Simulation summary

MgZn2O3 in P3m1 by rigid-ion Morse (force field) → volume 11.8 Å³ per atom
Cs3KH4O4 in P1 by DFT-r2SCAN → formation energy -1.40 eV per atom